Computed values

Ta2IrGa3 in No. 194 by HISS (remark: doubtful: the average over energy may be far from the value at the Fermi level itself, and can even change the other way) => density of states within about 0.4 eV of the Fermi energy 0.394 states/eV per atom
CoB in Pnma, (110) surface, 6.5 Å film by PBEsol (remark: doubtful: the gap is so narrow that the bands may be crossed or inverted) => theoretical bandgap energy 0.02 eV; vs experimental value: bulk CoB (Pnma): band gap 0 eV (a metal, no gap)
Ta5Nb3W8 in No. 35 by HSE06 => incompressibility 258 GPa
ZrIn2 in I41/amd, (001) surface, 6.8 Å film by r2SCAN+SOC => work function φ 3.97 eV
Pb6Sn4S6Te3Se in No. 8 by r2SCAN (remark: doubtful: it includes the strain energy of another functional's geometry) => formation energy -0.49 eV/atom
Hf3GeO8 in No. 121, substitutional Sc on the Hf site (ScHf) (8-fold site), 1 in every 12 substituted by MACE-MPA-0 (machine-learned potential) => substitution energy 2.17 eV
Pt2SnBi, (001) surface slab, film thickness ca. 15 Å, Miller–Bravais indices {10-10} in the hexagonal parent, As substitution at the outermost Bi positions by r2SCAN => work function φ 5.15 eV
Sr2Sc2O5 in No. 12, (010) face, 4.1 Å thick by PBEsol => γ_surf 0.98 J/m²
ScAuAg in P4/nmm, (100) surface, 8.8 Å film by HSE06 => density of states within about 0.2 eV of the Fermi energy 0.413 states/eV per atom
CaPdGa2Ge in No. 107 by PBEsol => formation energy -0.64 eV/atom
MgZrNi2Bi2 in I-42d, (110) surface, 6.6 Å film by r2SCAN+rVV10 => work function φ 4.03 eV
aluminium niobate (AlNbO4) in No. 15, neutral H interstitial (H_i), 24-atom host supercell by r2SCAN => total magnetic moment per cell 1 Bohr magnetons
SrCa2Cu2 in No. 9, neutral antisite Cu on the Ca sublattice (CuCa) (3-fold site), 30-atom supercell, referenced to the pure elements by PBEsol => formation energy E_f 1.19 eV
TaNbWAl9 in No. 42, substitutional Cd on the Al site (CdAl) (next to 8 Al, 2 Nb, 1 Ta and 1 W), 1 in every 27 substituted by r2SCAN => substitution energy 0.92 eV
chalcopyrite silver aluminium selenide, substitutional In on the Al site (InAl), 1 in every 10 substituted by DD-r2SCANH => theoretical width of the largest electronic gap close to EF 2.627 eV, theoretical ε(lowest unoccupied) − ε(highest occupied) 2.627 eV; vs experimental value: undoped AgAlSe2 (chalcopyrite, I-42d): band gap 2.55 eV
alpha-osmium tetraphosphide, substitutional Co on the Os site (CoOs), 1 in every 6 substituted by MACE-MPA-0 (machine-learned potential) => substitution energy 0.56 eV